DFT results

Compound; Symmetry; Case; Functional; Remark; Result
β-silicon nitride; -; (H(i)–B(Si)) defect complex, net spin 0 μB at charge 0 and 1 μB at charge -1, in a metastable form at charge -1; HISS; "it has rearranged away from the named sites; one charge is never the lowest (negative U); one vibration describes it poorly; such barriers missed their lab check, and real ones can be far lower"; "height of the crossing point above the initial-state minimum in the configuration coordinate diagram, electron capture at q = 0 0.08 eV; Eb (Marcus), electron capture, q = 0 0.06 eV"
monoclinic InGaZnO4 (IGZO); P2/m; (v(O)–v(O)) defect complex, with its cations ordered, on the O site with 3 In + 1 Zn neighbours at a mean 2.12 Å and the O site with 3 In + 1 Zn neighbours at a mean 2.12 Å, net spin 1 μB at charge +1 and 0 μB at charge 0, in a metastable form at charge 0; HISS; "one charge is never the lowest (negative U); such barriers missed their lab check, and real ones can be far lower"; "height of the crossing point above the initial-state minimum in the configuration coordinate diagram, electron capture at q = +1 0.15 eV; Eb (Marcus), electron capture, q = +1 0.14 eV; classical h⁺ capture barrier (CCD curve crossing, q_initial = 0) 1.86 eV; Marcus-theory energy barrier to hole capture, initial charge 0 1.62 eV"
α-Al2O3; R-3c; P on O's site, net spin 0 μB at charge +3 and 1 μB at charge +2, in a metastable form at charge +3; DFT-r2SCAN; "it has rearranged away from the named sites; one charge is never the lowest (negative U); such barriers missed their lab check, and real ones can be far lower"; "height of the crossing point above the initial-state minimum in the configuration coordinate diagram, electron capture at q = +3 1.27 eV; Eb (Marcus), electron capture, q = +3 0.67 eV; classical h⁺ capture barrier (CCD curve crossing, q_initial = +2) 0.00 eV; Marcus-theory energy barrier to hole capture, initial charge +2 0.00 eV"
monoclinic HfO2; P21/c; Co on Hf's site, net spin 2 μB at charge +1 and 3 μB at charge 0, in a metastable form at charge 0; HISS; "the same atoms are lower as another defect; the spin is unsure; a lower electronic state was found; the host also self-traps holes; such barriers missed their lab check, and real ones can be far lower"; "classical h⁺ capture barrier (CCD curve crossing, q_initial = 0) 0.01 eV; Marcus-theory energy barrier to hole capture, initial charge 0 0.02 eV"
silicon-I; -; (Sn(Si)–Pt(Si)) defect complex, net spin 1 μB at charge +1 and 0 μB at charge 0; DFT-r2SCAN; "the spin is unsure; from an extrapolated curve; such barriers missed their lab check, and real ones can be far lower"; classical h⁺ capture barrier (CCD curve crossing, q_initial = 0) 0.03 eV
β-gallium(III) oxide; C2/m; N(O), on the O site with 3 Ga neighbours at a mean 1.91 Å, net spin 1 μB at charge +2 and 0 μB at charge +1, in a metastable form at charge +1; DD-r²SCAN; "the host also self-traps holes; such barriers missed their lab check, and real ones can be far lower"; "classical h⁺ capture barrier (CCD curve crossing, q_initial = +1) 0.15 eV; Marcus-theory energy barrier to hole capture, initial charge +1 0.16 eV"
m-zirconium dioxide; -; Re(Zr), net spin 1 μB at charge +2 and 2 μB at charge +1; DD-r²SCAN; "the host also self-traps holes; from an extrapolated curve; such barriers missed their lab check, and real ones can be far lower"; classical h⁺ capture barrier (CCD curve crossing, q_initial = +1) 0.48 eV
wurtzite gallium(III) nitride; -; (v(N)–Si(Ga)) defect complex, net spin 0 μB at charge +2 and 1 μB at charge +1; DD-r²SCAN; "the pair isn't bound at some charges; such barriers missed their lab check, and real ones can be far lower"; "height of the crossing point above the initial-state minimum in the configuration coordinate diagram, electron capture at q = +2 0.11 eV; Eb (Marcus), electron capture, q = +2 0.11 eV; classical h⁺ capture barrier (CCD curve crossing, q_initial = +1) 1.43 eV; Marcus-theory energy barrier to hole capture, initial charge +1 1.19 eV"
germanium-I; -; Nb(Ge), net spin 1 μB at charge 0 and 2 μB at charge -1; DFT-HSE06; such barriers missed their lab check, and real ones can be far lower; "classical h⁺ capture barrier (CCD curve crossing, q_initial = -1) 0.12 eV; Marcus-theory energy barrier to hole capture, initial charge -1 0.11 eV"
zinc-blende SiGe; F-43m; S on Si's site, an ordered alloy, net spin 1 μB at charge +1 and 0 μB at charge 0; DD-r²SCAN; "from an extrapolated curve; such barriers missed their lab check, and real ones can be far lower"; height of the crossing point above the initial-state minimum in the configuration coordinate diagram, electron capture at q = +1 1.42 eV
α-quartz SiO2; P3221; Re on Si's site, net spin 1 μB at charge +2 and 2 μB at charge +1; DD-r²SCAN; "from an extrapolated curve; such barriers missed their lab check, and real ones can be far lower"; classical h⁺ capture barrier (CCD curve crossing, q_initial = +1) 0.39 eV
4H-silicon carbide; -; (H(i)–H(i)) defect complex, net spin 1 μB at charge -1 and 0 μB at charge -2; DD-r²SCAN; "one charge is never the lowest (negative U); the pair isn't bound at some charges; the carrier changes its orbital on the way; such barriers missed their lab check, and real ones can be far lower"; "height of the crossing point above the initial-state minimum in the configuration coordinate diagram, electron capture at q = -1 0.36 eV; Eb (Marcus), electron capture, q = -1 0.45 eV; Marcus-theory energy barrier to hole capture, initial charge -2 0.35 eV"